Simulation summary

Compound & Space group & Theory & Result \\
\hline
Zr2GaSb & P21/m & r2SCAN & product of resistivity and electron mean free path along the least favourable axis 31.5 ×10⁻¹⁶ Ω m² \\
tetragonal MgRh4CuGa2 & #123 & r2SCAN & product of resistivity and electron mean free path along the least favourable axis 12.6 ×10⁻¹⁶ Ω m² \\
La3CuAu2In3 & P-62m & r2SCAN & product of resistivity and electron mean free path along the least favourable axis 40.9 ×10⁻¹⁶ Ω m² \\
SrCa3Mg3 & Cmmm & r2SCAN & product of resistivity and electron mean free path along the least favourable axis 19.4 ×10⁻¹⁶ Ω m² \\
orthorhombic TiTa2Rh5 & #55 & r2SCAN & product of resistivity and electron mean free path along the least favourable axis 24.7 ×10⁻¹⁶ Ω m² \\
Y4CP & C2/c & r2SCAN+rVV10 & product of resistivity and electron mean free path along the least favourable axis 78.3 ×10⁻¹⁶ Ω m²; spin polarization P of the electric current 12 % \\
rhombohedral Sc3MnRh4 & #166 & r2SCAN & product of resistivity and electron mean free path along the least favourable axis 20.4 ×10⁻¹⁶ Ω m²; spin polarization P of the electric current 9 % \\
Na2Cu2TiTe4 & C2/m & r2SCAN+rVV10 & product of resistivity and electron mean free path along the least favourable axis 367 ×10⁻¹⁶ Ω m² \\
orthorhombic Sc2Cu3Ga & #69 & r2SCAN & product of resistivity and electron mean free path along the least favourable axis 15.8 ×10⁻¹⁶ Ω m² \\
BiPd2O4 & I41/a & r2SCAN & product of resistivity and electron mean free path along the least favourable axis 203 ×10⁻¹⁶ Ω m² \\
tetragonal ZnAl & #129 & r2SCAN & product of resistivity and electron mean free path along the least favourable axis 9.39 ×10⁻¹⁶ Ω m² \\
orthorhombic TaNbFe & #46 & r2SCAN & product of resistivity and electron mean free path along the least favourable axis 17.2 ×10⁻¹⁶ Ω m² \\
orthorhombic Mg4Co & #72 & r2SCAN & product of resistivity and electron mean free path along the least favourable axis 19.9 ×10⁻¹⁶ Ω m²; spin polarization P of the electric current 64 % \\
monoclinic Ca2Ir2Ge2B & #12 & r2SCAN & product of resistivity and electron mean free path along the least favourable axis 67.6 ×10⁻¹⁶ Ω m² \\
Ag5Se & Cmmm & r2SCAN & product of resistivity and electron mean free path along the least favourable axis 27.2 ×10⁻¹⁶ Ω m² \\
tetragonal LaRh2SbAs & #129 & r2SCAN & product of resistivity and electron mean free path along the least favourable axis 69.1 ×10⁻¹⁶ Ω m² \\
Zr4PtAl & I422 & r2SCAN & product of resistivity and electron mean free path along the least favourable axis 31.8 ×10⁻¹⁶ Ω m² \\
hexagonal Nb4InC2Bi & #187 & r2SCAN & product of resistivity and electron mean free path along the least favourable axis 34.2 ×10⁻¹⁶ Ω m² \\
Y2Au3Sn2 & R-3m & r2SCAN & product of resistivity and electron mean free path along the least favourable axis 39.2 ×10⁻¹⁶ Ω m² \\
Ti2Pd4Au3 & C2/m & r2SCAN & product of resistivity and electron mean free path along the least favourable axis 24.3 ×10⁻¹⁶ Ω m² \\
tetragonal Hf2TiRh & #123 & r2SCAN & product of resistivity and electron mean free path along the least favourable axis 21.7 ×10⁻¹⁶ Ω m² \\
CaMg2Pd3 & P4/mmm & r2SCAN & product of resistivity and electron mean free path along the least favourable axis 13.3 ×10⁻¹⁶ Ω m² \\
trigonal V4Au2CN & #164 & r2SCAN & product of resistivity and electron mean free path along the least favourable axis 21.1 ×10⁻¹⁶ Ω m² \\
tetragonal NbPt5Cu & #123 & r2SCAN & product of resistivity and electron mean free path along the least favourable axis 14.3 ×10⁻¹⁶ Ω m² \\